r²SCAN+rVV10 predicts that Y6GeAs2Te3 (C2/m) has a states at the Fermi level of 0.33 per eV per atom.
HSE06 gives Ce2VZnAs2O2 (P-4m2) a calculated band gap of 0.00 eV.
r²SCAN+rVV10 predicts that LiReBr6 (C2/m) has an electrons per atom (filled shells, Re 5d) of 5.1, a band centre from the Fermi level (filled shells, Re 5d) of -3.43 eV, an electrons per atom (filled shells, Br 4p) of 5.3 and a band centre from the Fermi level (filled shells, Br 4p) of -2.36 eV.
r²SCAN+U+rVV10 predicts that ilesite (MnSO4·4H2O) has a net magnetic moment of 0.00 μB per atom.
HSE06 predicts that Ti(SO4)2·2H2O (P21/c) has a calculated band gap of 4.12 eV.
r²SCAN predicts that Ta3AuN (Cmcm) has a states at Fermi level with spin-orbit coupling of 0.44 per eV per atom.
r²SCAN gives ZrTi6Mo2 (P-3m1) a volume of 17.4 Å³ per atom.
r²SCAN gives YPt2Zn5 (Immm) a states at the Fermi level of 0.35 per eV per atom.
r²SCAN predicts that Ca5YIn6 (Immm) has a bulk modulus of 42 GPa.
r²SCAN+rVV10 predicts that C15H15N3O3S (P-1) has a distance to the next valence band of 0.00 eV.
r²SCAN gives Ti11Ir4Ga9 (Cmmm) a mean Bader basin volume (Ti) of 11.1 Å³, a mean Bader basin volume (Ir) of 21.9 Å³ and a mean Bader basin volume (Ga) of 18.9 Å³.
r²SCAN predicts that BaSr2WN4 (Pbca) has an electron density of states mass of 2.4 m_e, an effective density of conduction states at 300 K of 9.3e+19 per cm³, a distance to the next conduction band of 0.00 eV, a hole mass of 6.0 m_e, a hole density of states mass of 8.5 m_e and an effective density of valence states at 300 K of 6.2e+20 per cm³.
r²SCAN gives Y4ScIn5 (P4/mmm) an electrons per atom (filled shells, Y 4d) of 2.1, a band centre from the Fermi level (filled shells, Y 4d) of -2.02 eV, an electrons per atom (filled shells, Sc 3d) of 1.9, a band centre from the Fermi level (filled shells, Sc 3d) of -1.74 eV, an electrons per atom (filled shells, In 5s) of 1.2 and a band centre from the Fermi level (filled shells, In 5s) of -5.99 eV.
r²SCAN predicts that Fe3Al (P4/mmm) has an interband ε2 (3 eV) of 14 and an interband ε2 (5 eV) of 5.9.
r²SCAN gives Nd5Co21B4 (P6/mmm) a site moments without 4f moments (B) of -0.08 μB.
r²SCAN+rVV10 gives C13H11Br2NO3S2 (P-1) a calculated band gap of 1.86 eV.